Calculated properties

r2SCAN+rVV10 predicts that TlNa<sub>6</sub>Cl<sub>8</sub> (No. 225) has a m*<sub>DOS</sub> (electrons) of 1.2 m_0, an electron effective density of states (Nc) at room temperature of 3.5e+19 per cm³, a splitting between the lowest CB and the next like-spin CB of 4.05 eV, an effective mass of a hole (m*<sub>h</sub>) of 2.8 m_0, a hole density-of-states effective mass of 3.6 m_0 and a N<sub>v</sub> at room temperature of 1.7e+20 per cm³. DFT-HSE06 gives RuPdBa<sub>2</sub>O<sub>6</sub> (No. 87) a calculated bandgap energy of 0.4 eV.